the reaction 1/2 [CoCl2]2(g) + 2 SiH(CH3)3(g) → Co(s) + 2 SiCl(CH3)3(g) + H2(g) was studied in r²SCAN+rVV10//rev-vdW-DF2 (remark: this method missed its lab check, putting depositions too far uphill), where its electronic reaction energy equals -2.35 eV, its reaction free energy with each gas at 1 bar (200 °C) equals -2.40 eV, its reaction free energy with each gas at 1 bar (300 °C) equals -2.40 eV and its reaction free energy with each gas at 1 bar (400 °C) equals -2.41 eV.